The (011) surface of RhPdSb2 in P21/m was studied in learned potential, on a structure that it relaxed and DFT didn't, where its adsorption energy of C by a learned potential, on a structure that it relaxed and DFT didn't equals 4.08 eV, its adsorption energy of CH3 by a learned potential, on a structure that it relaxed and DFT didn't equals 0.80 eV and its adsorption energy of C less that of CH3 by a learned potential, on a structure that it relaxed and DFT didn't equals 3.28 eV.

The (001) surface of Ir3Au2B2 in P-4m2 was studied in learned potential, on a structure that it relaxed and DFT didn't, where its adsorption energy of C by a learned potential, on a structure that it relaxed and DFT didn't equals 3.81 eV, its adsorption energy of CH3 by a learned potential, on a structure that it relaxed and DFT didn't equals 1.06 eV and its adsorption energy of C less that of CH3 by a learned potential, on a structure that it relaxed and DFT didn't equals 2.75 eV.

The (1 1 0) facet of cubic Ga3GeRh4 in Im-3m was studied in learned potential, on a structure that it relaxed and DFT didn't, where its adsorption energy of C by a learned potential, on a structure that it relaxed and DFT didn't equals 3.65 eV, its adsorption energy of CH3 by a learned potential, on a structure that it relaxed and DFT didn't equals 0.85 eV and its adsorption energy of C less that of CH3 by a learned potential, on a structure that it relaxed and DFT didn't equals 2.80 eV.